Computed values

Formula, Symmetry, Case, lab value, Functional, Remark, Result
zirconium titanate (ZrTiO4), #65, +1% (001) biaxial strain, -, DFT-PBE, -, "hole mass (harmonic mean over directions) 2.354 m_e; energy relative to the unstrained cell 2.159 meV/atom; mean in-plane stress, positive in tension 3.180 GPa"
W2MoS4Se2, -, two-dimensional (2D) nanosheet, -, DFT-PBEsol, -, hole mass (harmonic mean over directions) 0.497 m_e
B2NP, #187, -, -, rev-vdW-DF2, -, hole mass (harmonic mean over directions) 0.123 m_e; shear modulus (Hill average) 45.39 GPa; Young's modulus (Hill average) 117.1 GPa; elastic constant C11 439.1 GPa; elastic constant C12 228.1 GPa
MgHgI4, #115, -, -, PBE+D3(BJ), -, hole mass (harmonic mean over directions) 0.803 m_e
CdHgZn3S5, R3m, +0.8% biaxial strain in the (0001) plane, -, DFT-r2SCAN, -, "hole mass (harmonic mean over directions) 0.429 m_e; energy relative to the unstrained cell 0.936 meV/atom; mean in-plane stress, positive in tension 0.945 GPa"
MnPS3, C2/m, "+1.5% uniaxial strain along [010], other dimensions held", -, rev-vdW-DF2, doubtful, hole mass (harmonic mean over directions) 1.079 m_e
SrClI, #216, -, -, DFT-PBE, -, hole mass (harmonic mean over directions) 0.947 m_e
GeAs2-type silicon diphosphide, -, +1.5% shear deformation between [010] and [001], -, PBE+D3(BJ), -, hole mass (harmonic mean over directions) 0.397 m_e; energy relative to the unstrained cell 0.254 meV/atom; shear stress 0.285 GPa
NaLaTi2O6, I-42m, -, -, DFT-PBE, doubtful, hole mass (harmonic mean over directions) 2.030 m_e
SiGe, #51, -, -, DFT-PBEsol, -, hole mass (harmonic mean over directions) 0.138 m_e
KBiHf2O6, Amm2, -0.75% biaxial strain in the (100) plane, -, DFT-PBEsol, -, "hole mass (harmonic mean over directions) 1.711 m_e; energy relative to the unstrained cell 1.639 meV/atom; mean in-plane stress, positive in tension -2.250 GPa"
magnesium telluride (MgTe), #186, -, -, DFT (LDA), -, hole mass (harmonic mean over directions) 0.428 m_e
magnesium zirconate (MgZrO3), #62, -, -, DFT-PBE, -, hole mass (harmonic mean over directions) 0.882 m_e
GeSi3O8, #12, "under biaxial strain of +1% in the (100) plane, other dimensions fixed", -, DFT-PBEsol, -, "hole mass (harmonic mean over directions) 1.248 m_e; mean in-plane stress, positive in tension 6.858 GPa"
MnZnSSe, #8, -, -, DFT-PBEsol, doubtful, hole mass (harmonic mean over directions) 0.525 m_e
Ba2TiPbO6, Amm2, -, -, TPSS, doubtful, hole mass (harmonic mean over directions) 1.268 m_e
anatase titania, #141, -, hole mass 0.8 m_e (anatase), GLLB-SC, -, hole mass (harmonic mean over directions) 1.760 m_e
Cs2CdHgCl6, #225, -, -, PBE+SOC, doubtful, hole mass (harmonic mean over directions) 0.601 m_e
NaAgNb2O6, #146, -, -, vdW-DF2, doubtful, hole mass (harmonic mean over directions) 2.038 m_e
KInTe2, #140, same cell size and shape as TlInTe2, -, DFT-PBEsol, -, hole mass (harmonic mean over directions) 0.537 m_e
Pb2SnTiO6, Fm-3m, at 6 GPa, -, DFT (LDA), -, hole mass (harmonic mean over directions) 0.470 m_e
lanthanum scandate (LaScO3), #156, -, -, rSCAN, -, hole mass (harmonic mean over directions) 1.914 m_e
ScGe2SbTe5, P3m1, -, -, GLLB-SC, -, hole mass (harmonic mean over directions) 0.125 m_e
SrPbHf2O6, I-42m, -, -, DFT-r2SCAN, doubtful, hole mass (harmonic mean over directions) 1.753 m_e
BST50 (BaSrTi2O6), #123, -1.5% (001) biaxial strain, -, DFT-PBE, doubtful, hole mass (harmonic mean over directions) 1.186 m_e
Sc2InAlN4, Cm, at 5 GPa, -, DFT-PBE, -, hole mass (harmonic mean over directions) 0.517 m_e
GaB3P4, #38, Ima2 ordered phase, -, PW91, -, hole mass (harmonic mean over directions) 0.257 m_e
Ba3S2Se, #187, -, -, DFT (LDA), -, hole mass (harmonic mean over directions) 1.729 m_e
MgIn2HfO6, P-3m1, +2.25% uniaxial strain along [11-20], -, optB88-vdW, doubtful, hole mass (harmonic mean over directions) 1.870 m_e
cesium silver antimony chloride double perovskite, #225, +3.6% shear deformation between [110] and [001], -, DFT-PBEsol, doubtful, hole mass (harmonic mean over directions) 0.365 m_e
tin(II) telluride (SnTe), -, two-dimensional (2D) nanosheet, -, DFT-PBE, -, hole mass (harmonic mean over directions) 0.080 m_e; mean in-plane Young's modulus of the sheet 32.86 N/m
Sc2InAlO6, #146, -, -, DFT-PBE, -, hole mass (harmonic mean over directions) 1.679 m_e; shear modulus (Hill average) 78.04 GPa; Young's modulus (Hill average) 204.0 GPa; elastic constant C11 308.2 GPa; elastic constant C12 150.2 GPa